LaAu2ZnGa2 (P-3m1) / GGA-PBEsol / bulk modulus: 97 GPa